| Compound | Symmetry | Theory | Remark | ΔE_mix vs. P21/c In2Si2O7 and P21/c In2Ge2O7 [meV/atom] |
|---|---|---|---|---|
| GeIn2O7Si | No. 4 | HSE06 | doubtful: the cell and its end members may not have kept one structure | 5.085 |
| GeIn4O14Si3 | No. 1 | r²SCAN+D3(BJ) | doubtful: the cell and its end members may not have kept one structure | 4.150 |